Simulation summary

Crystal & Space group & Case & Theory & Remark & Result \\
\hline
3C-SiC & F-43m & interstitial H, 3C polytype, charge +1, Cs symmetry, local vibrational mode: the 2nd highest of 2, a bend or wag of H across its bond to C & DFT-r2SCAN & - & harmonic wavenumber 1043 cm-1; harmonic wavenumber (³⁰Si in place of ²⁸Si at a Si 1.78 Å from the defect's H) 1040 cm-1 \\
monoclinic HfO$_2$ & - & O vacancy (V$_\text{O}$), charge +2, on the O site with 3 Hf at 2.04 to 2.14 Å, atom: O with 4 Hf at 2.08 to 2.40 Å, 2.1 Å from the defect & HSE06 ΔSCF on r2SCAN geometries & such values missed their lab check & core-level O 1s binding-energy shift (relative to the same site in the perfect crystal) 0.90 eV; core-level O 1s binding-energy shift (relative to the mean over O's sites in the perfect crystal) 1.16 eV \\
amorphous SiO$_2$ with 4.1 OH/nm² & - & reaction [C2H3O2]* + Ru(acac)2(CO)2 → [C2H3O2]Ru(acac)2(CO)* + CO (Ru(acac)2(CO)2 = bis(acetylacetonato)dicarbonylruthenium) at a full inhibitor layer of acetic acid (bound by AcOH + OH* → C2H3O2* + H2O; 3.4 per nm²), less one molecule per cell,, 1.45 nm² supercell, gas pressure 10 Pa & transition-state theory on ωB97M-V//r2SCAN+rVV10 & not checked against measurements; an unconfirmed saddle; one patch of a glass that a learned potential made; the slab has a lower form; with estimated vibrations & log10 of the rate constant of the reaction from the adsorbed state in s⁻¹ (250 °C) -9.7 \\
bare Rh(111) & - & O atom (in C4O4W; bonded to C; one of 3 alike) of reacted W(CO)6 (split into C4O4W (on Rh) and 2 × CO (on Rh)), coverage 1.01 per nm² & PBEsol ΔSCF on r2SCAN+rVV10 geometries & its lab check passed, but had no case like this; other products may be lower; a charge-transfer final state, so the main line may lie higher & core-level O 1s binding energy (from the Fermi level, calibrated to one measured line) 531.92 eV \\
Mo(110), with half a layer of O in threefold hollows (2×1) & - & reaction RuO4 → RuO3* + O*, 1.12 nm² cell & r2SCAN+rVV10 & other bonds change too & Bader charge of the reacting Ru atom at the transition state 1.42 e; Bader charge of the reacting O atom at the transition state -1.07 e \\
cubic CoSi & P2$_1$3, cubic & S substituting for Co in an off-center position & RPBE + defect scattering theory & not checked against measurements; only the initial slope, as a whole at.% may add far less; may not be converged with the cell's size & residual resistivity in the dilute limit 1230 μΩ cm per at.% \\
tetragonal Nb$_3$Si$_2$ & P4/mbm, tetragonal & r2SCAN-relaxed structure & PBEsol + Boltzmann transport with a constant mean free path & the same calculation in r2SCAN missed its lab check & apparent carrier density from the size of the mean Hall coefficient at 295 K 2.94 ×10²² cm⁻³; Hall mobility at 295 K per nm of mean free path 1.72 cm²/(V s) \\
low-density amorphous InGaZnO$_4$ (5.24 g/cm³) & - & Ga atom (bonded to 4 O; 3.57 Å from the defect) at an O vacancy (charge +2; the missing O was bonded to 1 In, 1 Ga and 1 Zn; nearest metals In at 2.2 Å, Zn at 2.7 Å, Ga at 2.8 Å, Zn at 3.0 Å and Zn at 3.2 Å) & LAK on r2SCAN geometries & such values missed their lab check; a learned potential made the glass & quadrupole coupling C_Q of ⁷¹Ga -17.1 MHz \\